First-principles data

Task: estimate the rVV10 result for a sheet of VPtSe4 (C2/m) (1 layer).
Answer: net moment 0.16 μB per atom